We ran r2SCAN+rVV10//rev-vdW-DF2 on the Langmuir–Hinshelwood step SiCH3(a) + H(a) → CH4(a) + Si(a) on the Si-terminated (011) face of IrSi (cell edges ordered b < a < c) (remark: the same calculation in rev-vdW-DF2 missed its lab check) and found that its activation barrier with respect to the separately adsorbed reactants is 2.04 eV.